formula	space group	system	method	remark	result
(In, Ta) co-doped anatase TiO2 (1 In_Ti + 1 Ta_Ti in 16 f.u.)	-	lowest-energy arrangement found, stress-free, space group Pm, axes of the ideal anatase cell with a ≤ b, single domain at 0 K, clamped strain	DFT (PBEsol)	the same calculation in r2SCAN+rVV10 missed its lab check; functionals disagree on whether it's polar; the cell is polar, so this may be a frozen ferroelectric's response	⟨εs⟩ 57.3; εa(0) 69.3; static permittivity εb 75.8; static dielectric tensor component εcc 26.7
O vacancy with 2 N in place of 2 O beside it near the interface of orthorhombic Hf0.5Zr0.5O2(100) on amorphous SiO2	-	0.3 Å deep in the o-phase Hf0.5Zr0.5O2, relative to interface 1	r2SCAN meta-GGA	one site in one model; a metastable level in HSE06; the defect moves or rebonds away from this site; a nearby site is lower; a lower state of another sort isn't counted; includes a wider rearrangement of the stack; the same calculation in HSE06 missed its lab check	(+5/+4) charge transition level above the VBM of orthorhombic Hf0.5Zr0.5O2 1.66 eV
SrTiO3(001) (tetragonal phase, TiO2 termination, no adsorbates)	-	etch step *TiBr + HBr(g) → *TiBr-Br + H (on 1 O) (HBr splitting its H-Br bond; once the site has reacted with 1 HBr), 1.21 nm² supercell	ωB97M-V//r2SCAN+rVV10	not checked against measurements	adsorption energy of the unreacted molecule (negative = exothermic) -0.56 eV
theta-Al2O3	C2/m, monoclinic	complex formed by N replacing O and an Al vacancy, charge -1, spin 1/2, on the Al site with 4 O at a mean 1.77 Å and the O site with 3 Al at a mean 1.79 Å, about C1 symmetry, nucleus: Al with 5 O at 1.82 to 1.97 Å and 1 N at 2.02 Å, part of the defect, 2.02 Å from the atom with the most spin	DD-PBE0 on HSE06 geometries	this charge is never the stable one; the isotropic part lacks core polarization	isotropic hyperfine parameter a for ²⁷Al -12.9 MHz; ²⁷Al anisotropic hyperfine constant b (A∥ = a + 2b) 1.34 MHz
ordinary Si-Si bond with 2 additional hydrogen atoms close to the interface between SiO2 and Si0.75Ge0.25(001) coherently strained to Si	-	1.5 Å deep in Si0.75Ge0.25, measured from interface 1	r2SCAN meta-GGA	one site in one model; one charge is only metastable; includes a wider rearrangement of the stack; its depth differs with its charge; the same calculation in HSE06 missed its lab check	ε(+1/0) − E_VBM, Si0.75Ge0.25 -0.46 eV
organosilica glass (SiCOH) with Si:CH3 = 3:1 (model composition Si30C10O55H30)	-	reaction Si-O + CH3OH → Si-OCH3 + H-O of one molecule with one Si-O bond, scission of a representative 1.64 Å bond, with 3 O and 1 C around the attacked silicon and 2 Si subtending 132° at the leaving oxygen	r2SCAN on r2SCAN+rVV10 geometries	the same calculation in r2SCAN+rVV10 missed its lab check on reaction energies; the glass is a bond-switching model	ΔE_rxn (vs. free molecule + empty glass, negative = favourable) 0.51 eV
initially adsorbate-free Al(110) slab with Br added at an areal density of 4.4 nm⁻²	-	recoil ejection of AlBr from the surface, one run with AlBr recoiling as a unit at an initial 3.15 eV along the outward normal, bound to the surface by 7 Al–Al bonds, its Al starting 2.31 Å below the uppermost atom, 0.90 nm² supercell at 0 K	r2SCAN molecular dynamics	-	net restoring force F acting on the recoiling AlBr at 23.21 fs 1.13 eV/Å; net restoring force F acting on the recoiling AlBr at 46.58 fs 1.32 eV/Å; net restoring force F acting on the recoiling AlBr at 73.85 fs 1.16 eV/Å; net restoring force F acting on the recoiling AlBr at 105.02 fs 0.89 eV/Å; net restoring force F acting on the recoiling AlBr at 147.87 fs 0.79 eV/Å; net restoring force F acting on the recoiling AlBr at 202.41 fs 0.47 eV/Å
a-Ga-Zn-O (cation ratio Ga:Zn = 1:1)	-	Ga atom (bonded to 4 O; 3.42 Å from the defect) at an O vacancy holding two H (charge 0; as two H on metals; the missing O was bonded to 2 Ga and 1 Zn; nearest metals Ga at 1.8 Å, Ga at 2.1 Å, Zn at 2.1 Å, Ga at 3.5 Å and Zn at 3.7 Å)	r2SCAN meta-GGA	such values missed their lab check; a learned potential made the glass	⁷¹Ga quadrupolar coupling constant C_Q 15.2 MHz; asymmetry parameter η of the electric field gradient tensor 0.53
H interstitial near the interface of pseudomorphic Al0.25Ga0.75As with GaAs(001)	-	5.6 Å into the Al0.25Ga0.75As from interface 1, bonded to 1 As + 1 Ga at charge +1, bonded to 1 Al at charge -1	HSE06 hybrid DFT	one site in one model	d_min of the H atom (bond to Ga, q = 0) 1.671 Å
added Y atom in a-Ti42Si8N50	-	optimized from starting points in the largest free-volume pockets, avg. over sites	PBEsol on r2SCAN geometries	the same calculation in r2SCAN missed its lab check; a learned potential made the glass; a lower path may be missing; the glass settled further at some sites; single hops understate the barrier to diffusion	smallest single-jump activation barrier 2.01 eV; insertion energy at the transition state of the easiest hop, with respect to bulk Y 0.04 eV
CMo	P-6m2, hexagonal	Fe diffusion via vacancies, substitutional on the Mo site, paired with a Mo vacancy, chemical potentials limited by the elemental phases or spontaneous vacancy formation, competing compounds neglected	r2SCAN meta-GGA	this method missed its lab check; diffusion in real samples may be far faster	Q with thermal equilibrium vacancies (Mo-rich limit) 8.57 eV; Q with thermal equilibrium vacancies (C-rich limit) 8.15 eV
AsGa	-	complex formed by antisite As on the Ga sublattice and Te replacing As, charge 0, spin 1/2, about C3v symmetry, nucleus: As with 4 Ga at 2.44 to 2.45 Å, 5.53 Å from the atom with the most spin, mean of 3 alike	PBEsol on HSE06 geometries	the isotropic part lacks core polarization; in a test radical the isotropic part was over 25% off the all-electron value	A_iso(⁷⁵As) 42.0 MHz; ⁷⁵As anisotropic hyperfine constant b (A∥ = a + 2b) 3.46 MHz
(101) surface of α-cristobalite SiO2 with 4.9 Q³ silanols/nm²	-	band of the symmetric C-H stretch of CH3 bonded to N (6 modes per cell) at the reacting site after the step Al-O-H* + Hf(NMe2)4 → Al-O-Hf(NMe2)3* + HNMe2 (earlier: AlMe3 monomer binds at O-H and loses Me as CH4, then H2O replaces the grafted group's Me with OH, releasing CH4 (twice)), 1.6 nm² surface cell	r2SCAN+rVV10	such values missed their lab check in r2SCAN+rVV10; the product may have lower forms	position of the band's lowest-lying mode in the harmonic approximation 2930 cm-1; ω_harm (highest mode of the band) 2955 cm-1
Si-N bond breaking by aqueous N(CH3)4⁺/OH⁻ etchant in the Si nitride model cluster Si(NH2)F2-NHSiH3	-	microsolvated by 3 additional H2O, c(preassociated etchant) = 1 mol/L, associative path	ωB97M-V/SMD//B3LYP-D4	this method missed its lab check	G(reactant complex) − G(separated reactants) at 25 °C 29.5 kJ/mol; Gibbs energy change from the separated reactants to the first intermediate (adduct) at 25 °C -50.1 kJ/mol; ΔG‡(TS2, H transfer) measured from the separated reactants at 25 °C 11.0 kJ/mol; Gibbs free energy of the second intermediate (adduct) relative to the separated reactants at 25 °C 5.9 kJ/mol; relative free energy of the product complex (PC) at 25 °C, with the sum of the isolated reactants set to zero -71.7 kJ/mol
monoclinic O2Zr	P21/c, monoclinic	Os replacing Zr, charge +3, spin 1/2, about C1 symmetry, nucleus: Os with 7 O at 1.82 to 2.20 Å, part of the defect and with the most spin	PBEsol on HSE06 geometries	transition-metal guests' couplings missed their lab check; the orbital term is left out, and may be large; the isotropic part lacks core polarization	Os-189 anisotropic HFCC b (A∥ = a + 2b) 72.6 MHz
HfO2	-	O primary knock-on atom (PKA), baddeleyite structure, monoclinic, a < b < c, β = 99°, Hf coordination 3, 192 atoms at 0 K, recoil vector about 3° from [-100], angle to nearest bond 59°, passing the Hf atom 3.4 Å ahead at a distance of 1.0 Å, individual MD run with 42.8 eV given to the struck atom	r2SCAN meta-GGA	not checked against measurements; the pseudopotentials are a few % off in the closest collision	trajectory's peak potential energy above that of the defect-free crystal 33.94 eV
HF2⁻-induced splitting of Si(OH)3-Ge(GeH3)3 (SiGe model cluster) at its Si–Ge bond under aqueous conditions	-	3 added explicit waters, c(etchant) = 1 mol/L, along the associative path	LC-ωPBE-D3(BJ)/SMD//B3LYP-D4	this method missed its lab check	G(reactant complex) − G(separated reactants) at 25 °C 2.8 kJ/mol; G_rel of the 1st TS (forming Si–F bond, 25 °C, zero at separated reactants) 58.0 kJ/mol; Gibbs energy change from the separated reactants to the first intermediate (adduct) at 25 °C 28.3 kJ/mol; ΔG‡(TS2) with respect to the separated reactants for Si–Ge bond scission at 25 °C 48.4 kJ/mol; G_rel of intermediate 2 after bond scission and attachment of a new group to the center (25 °C, reference: separated reactants) 21.4 kJ/mol; ΔG‡ of TS3 (step with 3 H transfers) with respect to the separated reactants at 25 °C 39.3 kJ/mol
interstitial hydrogen in amorphous indium gallium zinc oxide (In:Ga:Zn = 3:1:1)	-	averaged over sites	HISS + transition-state theory with r2SCAN prefactors	a learned potential made the glass; not checked against measurements; in r2SCAN it would probably ionise first at some sites; leaves out hops that are too fast for the theory, which lowers the mean	common logarithm of the jump frequency in s⁻¹ for the lowest-barrier H migration step among metal cations, charge state -1, at 250 °C 4.8; common logarithm of the jump frequency in s⁻¹ for the lowest-barrier H migration step among metal cations, charge state -1, at 400 °C 6.6
interstitial C defect in the near-interface region of an Al2O3/4H-SiC(0001) stack	-	Al2O3/4H-SiC(0001) Si-face interface 1, 3.1 Å into the amorphous Al2O3, neighbours 1 Al, 2 O at q = +2 and 4 Al at q = -4	r2SCAN meta-GGA	one site in one model; a metastable level in HSE06; includes a wider rearrangement of the stack; the defect moves or rebonds away from this site; its depth differs with its charge; the same calculation in HSE06 missed its lab check	position of the -2/-3 charge transition level relative to the valence-band maximum of 4H-SiC 0.77 eV
NH2/NH-terminated amorphous Si3N4 (4.3 NH2/nm², 4.3 NH/nm²)	-	band of the symmetric N-C stretch of CH3 bonded to N (the lower in wavenumber of 2 such; one mode per cell) at the reacting site after the step N-H* + Hf(NMe2)4 → N-Hf(NMe2)3* + HNMe2, 1.2 nm² surface cell	rev-vdW-DF2	not checked against measurements; one small patch, and a learned potential made the glass; the product may have lower forms	IR intensity per cell from the dynamic dipole normal to the surface 1.9 km/mol
diamond cubic Si	Fd-3m	S on Si's site next to interstitial N, charge 0, spin 1/2, about Cs symmetry, nucleus: Si with 4 Si at 2.36 to 2.37 Å, 3.8 Å from the atom with the most spin, mean of 2 alike	r2SCAN on HSE06 geometries	the cell is far too small for this state; the isotropic part lacks core polarization	isotropic ²⁹Si hyperfine parameter A_iso -22.0 MHz; anisotropic HF interaction constant b for ²⁹Si (defined by A∥ = a + 2b) -1.08 MHz
aqueous scission of the Si-C bond in Si(OH)F2-CH2SiH3, modelling SiC or SiCO, by a pair of HF molecules	-	microsolvated by 3 additional H2O, c(preassociated etchant) = 1 mol/L, associative path	DLPNO-CCSD(T)/CBS//B3LYP-D4 plus ωB97M-V/SMD solvation	this method missed its lab check	G(reactant complex) − G(separated reactants) at 25 °C 36.5 kJ/mol; Gibbs activation energy ΔG‡ of TS1 measured from the separate reactants (4 H transfers with formation of the Si-F bond, 25 °C) 54.4 kJ/mol; Gibbs energy change from the separated reactants to the first intermediate (adduct) at 25 °C 23.7 kJ/mol; Gibbs free energy of TS2 (Si–F bond formation with H transfer) relative to the separated reactants at 25 °C 58.3 kJ/mol; Gibbs free energy of the second intermediate (adduct) relative to the separated reactants at 25 °C 41.5 kJ/mol; Gibbs energy of the third transition state relative to the separated reactants (Si-C breaks and 3 H transfers, 25 °C) 143.4 kJ/mol
ClNa	Fm-3m, cubic	under [110] uniaxial tensile stress	r2SCAN meta-GGA	past the first instability in r2SCAN	E_strain at tensile strain ε = 28.7% 140.5 meV/atom; E_strain at tensile strain ε = 30% 149.6 meV/atom; E_strain at tensile strain ε = 32.5% 167.7 meV/atom; E_strain at tensile strain ε = 35% 185.7 meV/atom; E_strain at tensile strain ε = 37.5% 203.6 meV/atom
substitutional Si on the Zr site in amorphous Zr41Si11N48	-	averaged over sites	r2SCAN meta-GGA	not checked against measurements; a learned potential made the glass; some hops differ from the host atom's; sites were chosen for an easy hop of the host's atom	binding energy to a neighboring Zr vacancy (positive = attractive) 0.16 eV; Ea(vacancy hop) − Ea(Zr self-hop), from barrier difference minus vacancy binding -0.70 eV